DFT results

Compound; Space group; System; Functional; Remark; Result
Ru(0001) with no preadsorbed species; -; "band of the C-C stretch of CH3 bonded to C (mixed with the rock of CH3 bonded to C; the higher in wavenumber of 2 such; one mode per cell) at the reacting site after the step AlMe2(OiPr) → AlMe(OiPr)* + Me*, cell area 1.0 nm²"; PBEsol; "such values missed their lab check in r2SCAN+rVV10; the product may have lower forms"; harmonic wavenumber 1119 cm-1
Si(110) slab with H atoms on the remaining surface sites; -; "band of the rock of GeH2 bonded to Ge and Si (mixed with the rock of GeH3 bonded to Ge; one mode per cell) at the reacting site after the step Ge2H6(g) → Ge2H5* + H* (at two bonded surface atoms (bare Si and bare Si)), cell area 1.3 nm²"; PBEsol; "the product may have lower forms; less sure, as it couples to atoms that were held"; harmonic wavenumber 307 cm-1
α-cristobalite SiO2(101) surface with 4.9 single silanol groups per nm²; -; band of the antisymmetric deformation of CH3 bonded to In (4 modes per cell) at the reacting site after the step O-SiMe3* + InMe3 → O-InMe2* + SiMe4 (earlier: SiMe3(NMe2) binds at O-H and loses NMe2 as HNMe2), cell area 1.6 nm²; PBEsol; "such values missed their lab check in r2SCAN+rVV10; another conformer than in r2SCAN+rVV10; the product may have lower forms"; harmonic wavenumber (intensity-weighted mean) 1384 cm-1
surface-hydroxylated α-Al2O3(0001) with bridge-bonded OH at an areal density of 15.3 nm⁻²; -; "band of the wag of CH2 bonded to two C (mixed with the bend of CH bonded to two C and Ru; C-C stretch of CH bonded to two C and Ru; one mode per cell) at the reacting site after the step O-H* + Ru(EtCp)2 → O-Ru(EtCp)* + EtCpH, cell area 1.4 nm²"; PBEsol; "such values missed their lab check in r2SCAN+rVV10; the product may have lower forms"; harmonic wavenumber 1289 cm-1
β-Si3N4(0001) with 6.0 NH2 and 6.0 NH per nm²; -; band of the rock of NH2 bonded to Si (one mode per cell) at the reacting site before the step N-HfCl3* + N2H4 → N-HfCl2(NHNH2)* + HCl (earlier: HfCl4 binds at N-H and loses Cl as HCl), 1.5 nm² cell; r²SCAN+rVV10; "such values missed their lab check in r2SCAN+rVV10; less sure, as it couples to atoms that were held"; "harmonic wavenumber 811 cm-1; harmonic wavenumber with D in place of H 687 cm-1"
zircon-type hafnium orthosilicate; -; silicon-nitrogen pair (Si_Hf–N_O), charge 0, Cs symmetry, local vibrational mode: the 3rd highest of 3, mostly of atoms other than the defect's Si and N, in a phonon gap; r2SCAN; "its lab check passed, but had no case like this; may depend on the cell's size and k-points; may lie within the host's longitudinal optical band"; "harmonic wavenumber 700 cm-1; harmonic wavenumber (³⁰Si in place of ²⁸Si at the defect's Si) 699 cm-1"
Ge(100)-(2×1), with one SH and one H on each dimer, and every SH on the same side of the row; -; "band of the Hf-Cl stretch of Cl bonded to Hf (the higher in wavenumber of 2 such; one mode per cell) at the reacting site after the step S-H* + HfCl4 → S-HfCl3* + HCl, 1.3 nm² cell"; rev-vdW-DF2; the product may have lower forms; harmonic wavenumber 389 cm-1
amorphous InGaZnO4 slab bearing 6.9 OH per square nanometer of surface; -; "band of the antisymmetric Si-O stretch of O bonded to Ga and Si (mixed with the Ga-O stretch of O bonded to Ga and Si; one mode per cell) at the reacting site after the step O-H* + O-SiH2(NEt2)* → (O)2SiH2* + HNEt2 (earlier: SiH2(NEt2)2 binds at O-H and loses NEt2 as HNEt2), cell area 1.2 nm²"; r²SCAN+rVV10; "such values missed their lab check in r2SCAN+rVV10; one small patch, and a learned potential made the glass; the product may have lower forms"; "harmonic wavenumber 979 cm-1; harmonic wavenumber with D in place of H 968 cm-1"
hydroxylated monoclinic HfO2(-111), with 2.3 terminal OH and 2.3 bridging OH per nm²; -; "band of the symmetric stretch of H bonded to Hf and Si (mixed with the antisymmetric stretch of H bonded to Hf and Si; 2 modes per cell) at the reacting site after the step O-H* + SiH3(NSi2H6) → O-SiH3* + disilazane, 1.3 nm² cell"; rev-vdW-DF2; "such values missed their lab check in r2SCAN+rVV10; the product may have lower forms"; harmonic wavenumber (intensity-weighted mean) 1284 cm-1
4H-SiC; P63mc; Al on Si's site next to interstitial C, 4H polytype, charge +3, Cs symmetry, local vibrational mode: the 4th highest of 7 found about its light atoms, mostly of atoms other than the defect's C and Al, in a phonon gap; r2SCAN; "its lab check passed, but had no case like this; further local modes may be missing"; harmonic wavenumber 711 cm-1
zinc-blende ZnSe; F-43m; Li on Zn's site next to a vacancy of Se, charge +1, C3v symmetry, local vibrational mode: the only one, 2-fold degenerate; r2SCAN; the structure may be metastable in r2SCAN; "harmonic wavenumber 435 cm-1; harmonic wavenumber (64-site cell, one k-point) 436 cm-1; harmonic wavenumber (⁶Li in place of ⁷Li at the defect's Li) 467 cm-1"
Mo(110) with no preadsorbed species; -; band of the umbrella of CH3 bonded to C (4 modes per cell) at the reacting site after the step SiH3(NiPr2) → SiH3* + NiPr2*, cell area 1.1 nm²; rev-vdW-DF2; "such values missed their lab check in r2SCAN+rVV10; the product may have lower forms"; harmonic wavenumber (intensity-weighted mean) 1353 cm-1
Ir(111) with no preadsorbed species; -; "band of the skeletal bend at C bonded to three Ir and O (mixed with the antisymmetric Ir-C stretch of C bonded to three Ir and O; skeletal bend at Ir bonded to C and 9 Ir; one mode per cell) at the reacting site after the step CoCp(CO)2 → Co(C5H5)(CO)* + CO*, cell area 1.0 nm²"; rev-vdW-DF2; "such values missed their lab check in r2SCAN+rVV10; the product may have lower forms"; harmonic wavenumber 324 cm-1
CuAu-I ordered InGaAs2; P-4m2; vacancy of As next to interstitial H, In and Ga in alternate (001) planes (the real alloy is mostly random), charge +2, C2v symmetry, local vibrational mode: the 2nd highest of 3, a bend or wag of H across its bonds to In and In; r2SCAN; the structure may be metastable in r2SCAN; "harmonic wavenumber 682 cm-1; harmonic wavenumber (64-site cell, one k-point) 686 cm-1; harmonic wavenumber (D in place of the defect's H) 484 cm-1"
Al(111) with no preadsorbed species; -; "band of the antisymmetric Mo-F stretch of F bonded to Al and Mo (mixed with the motion of the slab's own bonds; 2 modes per cell) at the reacting site after the step MoF6 → MoF5* + F*, cell area 1.1 nm²"; rev-vdW-DF2; "such values missed their lab check in r2SCAN+rVV10; the product may have lower forms; less sure, as it couples to atoms that were held"; harmonic wavenumber (intensity-weighted mean) 329 cm-1